First-principles data

1. In_i in amorphous Al3O3N, charge 0, mean over cells' lowest sites: DFT (r2SCAN) (remark: not checked against measurements; a learned potential made the glass; charge or spin leaves the guest in some cells) incorporation energy with respect to bulk In 3.51 eV, insertion energy relative to an isolated In atom 1.11 eV
2. wurtzite AlN with Y on 33.3% of the cation sites, (0001) film at 0% biaxial strain, one quasi-random Al32Y16N48 cell, single domain: r²SCAN+rVV10 clamped-ion contribution to the piezoelectric constant e33 -0.52 C/m², ionic contribution to the piezoelectric coefficient e33 2.62 C/m², clamped-ion C33 354 GPa
3. rearranged form of bare monoclinic HfO2(001), after adsorbing 5.7 HBr per nm², removal of one surface atom as HfBr4(g), 1.05 nm² cell: rev-vdW-DF2//r²SCAN+rVV10 (remark: not checked against measurements; a rebuilt layer, which a real surface needn't reach; an upper bound) lowest-energy removal cost among the sites examined, any ligands taken off the surface 3.32 eV
4. the reaction AlHI2* → AlI2* + H* on Al/Rh-terminated RhAl(110): RPBE//rev-vdW-DF2 (remark: this method puts whole depositions too far uphill; a bond is so stretched that an adsorbate may be little more than its pieces; a pose with a barely broken bond is lower) reaction energy for separately adsorbed reactants and products -0.36 eV
5. AuAl2 in Fm-3m, Au on Al's site paired with one Al vacancy: DFT (PBEsol) (remark: not checked against measurements) association energy for Al vacancy and Au on Al's site (> 0 is attractive) 0.04 eV
6. the reaction CH3C(CH2)CH3* → CH3C(CH2)CH2* + H* on Si-terminated tetragonal WSi2(112): harmonic transition-state theory on rev-vdW-DF2 (remark: this method missed its lab check on barriers) lg(k_fwd/s⁻¹) at 200 °C 8.1, lg(k_fwd/s⁻¹) at 300 °C 9.1, lg(k_fwd/s⁻¹) at 400 °C 9.8, log10 of the site-normalized backward rate constant in s⁻¹ at unit coverages, 300 °C 5.4, log10 of the reactive uptake coefficient per gas-surface collision at T = 300 °C 0.0
7. free pair of neutral boron and cobalt atoms, lowest electronic state found, head-on collision, by centre-of-mass energy: scalar-relativistic PBE0 (remark: not checked against measurements) turning-point distance for a collision energy of 1 eV 1.261 Å, turning-point distance for a collision energy of 3 eV 1.189 Å, turning-point distance for a collision energy of 10 eV 1.042 Å, turning-point distance for a collision energy of 30 eV 0.871 Å, turning-point distance for a collision energy of 100 eV 0.675 Å, turning-point distance for a collision energy of 300 eV 0.4972 Å
8. Cl atom loss from gaseous CFClBrI to form CFBrI: r²SCAN-D4//ωB97X-D3(BJ) (remark: not checked against measurements) bond dissociation energy D_0 2.98 eV
9. α-AlF3(01-12) decorated with a single added AlF3 unit, reaction Al* + 3 F* + 3 HBr(g) → AlBr3(g) + 3 HF(g) at the added Al atom (originally bonded to 5 F), 1.92 nm² cell: rev-vdW-DF2//r²SCAN+rVV10 (remark: r2SCAN+rVV10 missed its lab check on which materials etch) total reaction energy per atom removed 3.58 eV
10. formation of SiH3(OH) and SiFCl(OH)2 from HCl and SiF(OH)2(OSiH3) in aqueous solution, undissociated molecules at 1 mol/L in pure water, no explicit solvent: LC-ωPBE-D3(BJ)/SMD//B3LYP-D4 (remark: checked against only a few measurements) free-energy change ΔG from reactants to products at 25 °C 20.5 kJ mol⁻¹
11. monoclinic gallium(III) oxide, Ga-site Zn, tetrahedral Ga site, charge -1, no free-carrier scattering, 1e20 defects/cm³, averaged over directions: PBEsol (partly with r²SCAN force constants) + T-matrix and Boltzmann transport (remark: the same calculation in r2SCAN missed its lab check on dopants that give free carriers; the defect's scattering is probably a little low) κL (300 K, boundary MFP 20 nm) 5.55 W/m·K, κL (300 K, boundary MFP 100 nm) 8.96 W/m·K, κL (300 K, boundary MFP 1000 nm) 13.4 W/m·K
12. nitrogen incorporated in place of oxygen in an amorphous oxide of In, Ga and Zn in the atomic ratio 2:1:1, at an O site originally bonded to Ga at 1.83 Å, Ga at 1.84 Å, Zn at 2.03 Å: DD-PBE0 (remark: a learned potential made the glass; not checked against measurements, and a related check on crystals missed; a single hole may be bound too weakly; one site in one model) (+1/0) defect level below the bottom of the conduction band 1.05 eV, (0/-1) defect level below the bottom of the conduction band 1.26 eV, (+1/0) defect level above the top of the valence band 2.28 eV, (0/-1) defect level above the top of the valence band 2.07 eV